When tetragonal ordered MgS$_{0.8}$Te$_{0.2}$ (space group I$\bar{4}$m2) is calculated with r2SCAN meta-GGA, the wavenumber of the lowest-lying optical phonon at the Brillouin zone centre (negative if imaginary) is 54.17 cm^-1.

We ran HSE06 hybrid DFT on cubic YCo$_4$Ga (space group F$\bar{4}$3m) and found that its wavenumber of the lowest-lying optical phonon at the Brillouin zone centre (negative if imaginary) is 109.3 cm^-1.